| Crystal | Space group | Case | Functional | Remark | Ionisation energy [eV] | experiment |
|---|---|---|---|---|---|---|
| TlFeBr4 | Pnna | (001) surface, 10.1 Å film | HSE06 | not the ground state | 7.70 | - |
| ferruccite (NaBF4) | Cmcm | (100) surface, 6.8 Å film | optB88-vdW | - | 9.74 | - |
| Hf2SnS5Se | - | freestanding sheet | LDA | - | 6.44 | - |
| Ca2Pb | No. 62 | (100) surface, 14.7 Å thick | LDA | - | 2.82 | - |
| Cs2PbF6 | No. 164 | (11-20) surface, 12.8 Å thick | HSE06 | - | 9.40 | - |
| CBiO3 | No. 166 | freestanding sheet, 2L | HSE06+D3 | - | 5.80 | - |
| BeZn3S4 | No. 121 | (100) surface, 7.8 Å thick | r²SCAN | - | 6.55 | - |
| CdSn5O6 | No. 6 | freestanding sheet, 1-layer slab | PBEsol+D3(BJ) | doubtful | 4.68 | - |
| Ag2GeS2Se | No. 36 | (100) surface, 17.7 Å thick | HSE06 | - | 6.08 | - |
| ordered Sc0.2In0.8N | No. 8 | (010) surface, 7.0 Å thick | r²SCAN | - | 4.91 | - |
| Cs2TeCl4Br2 | No. 139 | (100) surface, 11.3 Å thick | v2-sregTM | - | 6.37 | - |
| Pb2SnSSe2 | P-3m1 | (11-20) surface, 4.2 Å film | SG4 | - | 4.45 | - |
| Pb3Se2Te | No. 164 | (10-10) surface, 11.4 Å thick | r²SCAN | - | 5.04 | - |
| Nb3TeI7 | No. 156 | freestanding sheet, 1-layer slab | rev-vdW-DF2 | doubtful | 4.83 | - |
| ordered In0.5Al0.5Cl3 | No. 5 | freestanding sheet, 2L | HISS | - | 9.51 | - |
| SrS2O6 | No. 146 | freestanding sheet, 1-layer slab | r²SCAN | - | 8.37 | - |
| double perovskite Sc2MnNiO6 | - | (010) surface, 10.7 Å thick | HSE06 | not the ground state | 6.89 | - |
| Cs5AuBr4 | No. 139 | (001) surface, 18.0 Å thick | AM05 | - | 4.39 | - |
| BiGaO3 | No. 148 | (11-20) surface, 5.2 Å thick | HSE06 | - | 7.27 | - |
| Li2S | Pnma | (010) surface, 5.6 Å film | rVV10 | - | 5.32 | - |
| Ba2SeH2 | No. 164 | (10-11) surface, 17.3 Å thick | SCAN+rVV10 | - | 3.07 | - |
| ZnTiN2 | No. 33 | (010) surface, 9.7 Å thick | PBEsol | - | 4.52 | - |
| alpha-cristobalite SiO2 | P41212 | (101) surface, 8.2 Å film | HSE06 | - | 9.70 | SiO2 (amorphous): ionisation energy = 9.4 eV |
| Pb2Cd2SnSe5 | R-3m | (100) surface, 10.7 Å film | LAK | - | 4.40 | - |